Calculated properties

Compound	Symmetry	System	Method	Remark	Result	expt.
indium tin antimonide In$_4$SnSb$_4$	I4/m, #87	-	r²SCAN+rVV10	-	density 7.07 g/cm3; energy relative to the most stable decomposition products 287 meV/atom; E$_{coh}$ per atom 2.70 eV per atom; density of states at the Fermi level 0.56 per eV per atom	-
strontium hafnium tungsten oxide Sr$_{24}$Hf$_3$WO$_{32}$	P4/mmm, #123	-	DFT-r2SCAN	-	formation energy per atom -3.1 eV per atom	-
zinc platinum fluoride ZnPtF$_6$	R$\bar{3}$, #148	-	r²SCAN+rVV10	-	density 6.54 g/cm3; E$_{coh}$ per atom 3.62 eV per atom	density 6.31 g/cm³ (LiSbF6 type, powder)
terbium magnesium germanide Tb$_2$MgGe$_2$	P4/mbm, #127	(100) surface	DFT-PBEsol	-	electron work function 3.9 eV	-
intermetallic RhPd$_2$	I4/mmm, #139	-	RPBE	on (001)	C$_{dl}$ (RPBE) 16.1 μF/cm²; potential of zero charge (RPBE) 0.03 V	-
PdIn	Pm-3m	-	DFT-PBEsol	-	density 10.73 g/cm3; energy relative to the most stable decomposition products 9 meV/atom; density of states at the Fermi level 0.34 per eV per atom	-
thulium aluminum silicide Tm$_2$AlSi$_2$	Immm, #71	(112) surface	DFT-r2SCAN	-	electron work function 3.8 eV	-
lanthanum platinum boride LaPt$_6$B$_2$	R$\bar{3}$m, #166	-	DFT-r2SCAN	-	magnetic moment 0.0 μ_B/atom	-
silver niobate	Cmcm, #63	-	r²SCAN+rVV10	-	magnetic moment 0.0 μ_B/atom	-
chromium zirconium tungsten nitride CrZr$_{24}$W$_7$N$_{48}$	Cm, #8	-	DFT-r2SCAN	-	modulus of rigidity (G) 81 GPa; modulus of elasticity in tension 213 GPa	-
intermetallic NpSc$_5$Ru$_6$(010)	Cmmm, #65	-	DFT-r2SCAN	on (010), O next to Sc, H to Ru and Sc	dissociation barrier of adsorbed H$_2$O (r2SCAN) 0.18 eV; E$_{TS}$ for H$_2$O dissociation in r2SCAN -0.732 eV	-
indium chromium telluride In$_2$CrTe$_4$	P$\bar{3}$m1, #164	-	r²SCAN+rVV10, harmonic	-	lowest zone-center optical phonon frequency from r2SCAN (imaginary modes shown as negative) 20 cm-1; r2SCAN frequency of the highest-lying Γ phonon before the LO-TO correction 194 cm-1; r2SCAN frequency of the softest cell-doubling mode (imaginary shown as negative) 11 cm-1; wavenumber of the largest imaginary mode at the r²SCAN level (written as negative, 0 if absent) 0 cm-1; upper limit of the r2SCAN phonon spectrum 194 cm-1; phonon DOS centroid (r2SCAN) 109 cm-1	-
strontium calcium rhodium oxide Sr$_{24}$Ca$_7$RhO$_{32}$	Pm, #6	-	DFT-r2SCAN	-	modulus of rigidity (G) 60 GPa; modulus of elasticity in tension 148 GPa	-
Ni2V4O9	P-3c1	-	DFT-r2SCAN	-	modulus of rigidity (G) 84 GPa; modulus of elasticity in tension 222 GPa	-
intermetallic CaAuCd(210)	Pnma, #62	-	DFT-r2SCAN	-	surface energy per unit area 0.7 J/m²	-
cerium thallium oxide Ce$_3$TlO	Pm$\bar{3}$m, #221	(110) surface	r²SCAN+rVV10	-	surface energy per unit area 1.2 J/m²	-
titanium nitride Ti$_4$N	Cmmm, #65	dilute Ga impurity	DFT-r2SCAN	-	dissolution energy of gallium 0.09 eV; heat of solution of gallium at its solubility limit 1.60 eV; ΔV$_{rel}$(Ga) -2.4 Å3	-
Sr2Nb5O9	P4/mmm	(001) surface	r²SCAN+rVV10	-	surface energy per unit area 1.4 J/m²	-
barium metatantalate	Imma, #74	-	DFT-r2SCAN	-	cell volume per atom 16 Å³/atom	-
GeSb$_4$Se$_7$	P$\bar{3}$m1, #164	-	r²SCAN+D4	-	magnetic moment 0.0 μ_B/atom	-
uranium rhenium silicide U$_2$Re$_3$Si$_5$	P4/mnc, #128	-	DFT-r2SCAN	-	average vacancy-set energy 2.14 eV	-
Cu2BeSnTe4	I-4	(100) surface	HSE06, as a correction to r²SCAN+rVV10	a learned potential puts a cut that couldn't be used 0.11 J/m² lower	HSE06 depth of the valence band maximum below the vacuum level 5.34 eV; HSE06 electron affinity 4.58 eV	-
SrTeO4	Pbcn	-	DFT-r2SCAN	-	K$_0$ 83 GPa	-
La2Rh3Bi2	I213	(110) surface	the study of adsorption in HSE06 (starting from r²SCAN's structures)	-	adsorption energy E$_{ads}$ of H at the HSE06 level -0.59 eV; HSE06 adsorption energy of CO -2.188 eV; HSE06-calculated ΔE_H* − ΔE_CO* 1.60 eV	-